Computed values

Within GGA-PBEsol, Rh2Cu3 (I4/mmm) (at 16 GPa) (remark: without LO-TO splitting) is found to have a highest optical phonon frequency at Γ of 295 cm⁻¹.
In4AlP4As (Imm2) (+1.5% biaxial strain in the (010) plane) was studied in PET-OMAD-S (machine-learned potential) (remark: without LO-TO splitting), where its highest optical phonon frequency at Γ equals 380 cm⁻¹.
LiCaYF6 (P3) was studied in PET-MAD-S 1.6 (machine-learned potential) (remark: without LO-TO splitting), where its highest optical phonon frequency at Γ equals 445 cm⁻¹.
Within GGA-PBEsol, KB2AsO6 (R-3) (remark: without LO-TO splitting) is found to have a highest optical phonon frequency at Γ of 1219 cm⁻¹.
Within GGA-PBEsol, IrCu2 (P-3m1) (remark: without LO-TO splitting) is found to have a highest optical phonon frequency at Γ of 256 cm⁻¹.
ScInN2 (Pmmn) was studied in PET-OMAD-S (machine-learned potential) (remark: without LO-TO splitting), where its highest optical phonon frequency at Γ equals 564 cm⁻¹.
B2 NiAl (Pm-3m) (+2.25% shear strain between [001] and [110]) was studied in EAM (force field) (remark: without LO-TO splitting), where its highest optical phonon frequency at Γ equals 338 cm⁻¹.
Within HSE06 hybrid DFT, Ru3Si (Fm-3m) (remark: without LO-TO splitting) is found to have a highest optical phonon frequency at Γ of 249 cm⁻¹.
L12 VPd3 (+2.25% uniaxial strain along [111], other dimensions held) was studied in MEAM (force field) (remark: not the ground state; without LO-TO splitting), where its highest optical phonon frequency at Γ equals 247 cm⁻¹.
Within GGA-PBEsol, Sn3Si (Pmma) (remark: without LO-TO splitting) is found to have a highest optical phonon frequency at Γ of 318 cm⁻¹.
Within PET-OMat-S (machine-learned potential), B2NP (R3m) (remark: without LO-TO splitting) is found to have a highest optical phonon frequency at Γ of 1062 cm⁻¹.
In3AlAs3Sb (Pmm2) (at 1.5 GPa) was studied in r2SCAN meta-GGA (remark: without LO-TO splitting), where its highest optical phonon frequency at Γ equals 346 cm⁻¹.
Mn2PtNi9 (P-3m1) was studied in MACE-MPA-0 (machine-learned potential) (remark: without LO-TO splitting), where its highest optical phonon frequency at Γ equals 261 cm⁻¹.
Within PET-OMAD-S (machine-learned potential), Ca2V2O7 (C2/m) (remark: without LO-TO splitting) is found to have a highest optical phonon frequency at Γ of 911 cm⁻¹.
Within r2SCAN meta-GGA, LaSc2NSe2 (P-3m1) (remark: without LO-TO splitting) is found to have a highest optical phonon frequency at Γ of 393 cm⁻¹.
Within GGA-PBEsol, Ta2MoB4 (Immm) (remark: without LO-TO splitting) is found to have a highest optical phonon frequency at Γ of 811 cm⁻¹.